Simulation summary

compound & case & theory & remark & minimum F–Mo bond distance to the substrate [Å] & longest F–Mo bond length to the surface [Å] & vertical position with respect to the top non-H surface atom prior to adsorption [Å] \\
\hline
adsorbate-free Mo (110) facet & F atom (bonded to 2 Mo of the surface) of the adsorbed product of the step WF5* → WF4* + F* (earlier: WF6 dissociates at its bond to F), coverage = 0.89/nm2 & r2SCAN+rVV10 & the product may have lower forms & 2.10 & 2.16 & 1.6 \\